First-principles data

| compound | symmetry | system | method | remark | result | lab value |
|---|---|---|---|---|---|---|
| (10$\bar{1}$0) In surface | P6$_3$/mmc, No. 194 | 11.6 Å thin film | PBE+D3 | - | surface formation energy 0.5 J/m2 | In (I4/mmm): mean surface energy = 0.63 J/m² (generally measured just below the melting point) |
| Al$_3$Ga$_3$PtPd$_3$La$_2$ | P3m1, No. 156 | - | revTPSS | doubtful: it includes the strain energy of another functional's geometry | E$_f$ -0.8 eV/atom | - |